1. LaPtSi₃ [I4mm]: r2SCAN meta-GGA lowest optical phonon frequency at Γ (imaginary shown as negative) 103.5 cm⁻¹
2. Cd5S4Se [Imm2]: r2SCAN meta-GGA density 4.906 g/cc, mean NN distance 2.554 Å, unit-cell edge length a 4.192 Å, unit-cell edge length b 20.97 Å, lattice constant c 5.925 Å, mean distance d_avg of the 4 nearest atoms from the Cd site 2.568 Å
3. Ca4IrRhAg2N2 [I4/mmm]: DFT (PBEsol) speed of sound (longitudinal, polycrystalline) 4.837 km/s, transverse wave speed cT in a polycrystalline solid 2.692 km/s, Debye temperature from elastic constants 336.2 K
4. Hf2ZrTi3N6 [C2/m], at 9 GPa: HSEsol+SOC calculated Eg 0.00 eV
5. Ba₂Mg₂AlGa₅ [C222]: r2SCAN meta-GGA average nearest-neighbor distance around Al (CN = 4) 2.748 Å
6. In₂AlGa₃P₄Sb₂ [Cm]: DFT-LDA mean density of states in a window of roughly ±0.4 eV centred on EF 0.073 states/eV per atom
7. KBeAs [P-6m2]: HLE16 calculated smallest valence-to-conduction band gap at the same k-point 2.561 eV
8. La₂Ni₂I [P-6m2]: DFT (PBEsol) volume 24.9 Å3/atom
9. Cu₃Sn₂S₂ [R-3m]: PET-OMat-S (machine-learned potential) compression modulus 41 GPa
10. Ni₂CuIn [I-4m2]: PET-OMat-S (machine-learned potential) elastic stiffness coefficient c44 61.11 GPa, VRH Poisson's ratio 0.374, speed of sound (longitudinal, polycrystalline) 4.551 km/s, transverse wave speed cT in a polycrystalline solid 2.039 km/s, Debye temperature from elastic constants 288.7 K
11. LuGaSe₂ [R-3m]: HSE06 hybrid DFT calculated Eg 1.18 eV
12. Mg₂PN₃ [Cmc2₁], under uniaxial strain of -0.5% in the [001] direction: MACE-MPA-0 (machine-learned potential) E(ε) − E(0) 0.142 meV per atom, σ_uniaxial (tensile > 0) -0.817 GPa
13. Pb2ZrTiO6 [Cm], -4.5% biaxial strain in the (010) plane, other dimensions held: HISS (remark: without LO-TO splitting) highest-frequency Γ mode without LO–TO splitting 880 cm⁻¹
14. Pd4Te [P-421c]: PET-MAD-S 1.6 (machine-learned potential) compression modulus 137 GPa
15. Ba₂ZrGeO₆ [Fm-3m], in the Ba₂ZrSnO₆ lattice: DFT-LDA calculated Eg 2.87 eV
16. AuCu₂Al [Pmmm], in the AuCu₂Zn lattice: r2SCAN meta-GGA calculated Eg 0.00 eV
17. ZrHfMo [P3m1]: WC enthalpy of formation 0.01 eV/atom
18. Be₄SO₃ [Amm2], under biaxial strain of +2% in the (001) plane: r²SCAN+D3(BJ) lowest optical phonon frequency at Γ (imaginary shown as negative) 143.3 cm⁻¹, mean clamped-ion dielectric constant 3.628, orientationally averaged refractive index in the long-wavelength limit 1.905
19. In₃GaTe₆ [R3]: r2SCAN meta-GGA density 6.212 g/cc, mean NN distance 2.868 Å, unit-cell edge length a 7.394 Å, lattice constant c 19.98 Å, mean distance d_avg of the 4 nearest atoms from the Te site 2.961 Å
20. PtCuZn [I4mm]: PET-OMat-S (machine-learned potential) lowest optical phonon frequency at Γ (imaginary shown as negative) 137.6 cm⁻¹
21. NaRhF₆ [R-3], under biaxial strain of -2.4% in the (0001) plane: PBEsol+SOC mean density of states in a window of roughly ±0.2 eV centred on EF 0.772 states/eV per atom, maximum local spin moment 1.144 μ_B, maximum absolute m_orb over all atomic sites 0.279 μ_B
22. Ba₃SrAg₄Se₆ [Cm]: HSE06 hybrid DFT unit-cell edge length a 16.27 Å, unit-cell edge length b 4.396 Å, lattice constant c 12.96 Å, density 5.949 g/cc, mean NN distance 2.870 Å, angle between the a and c axes of the conventional cell 122.2 °
23. RbScO₂ [P6₃/mmc], at a pressure of 1.5 GPa: TPSSh calculated Eg 4.57 eV
24. K₆S₂Se [I4/mmm]: DFT (PBEsol) compression modulus 19 GPa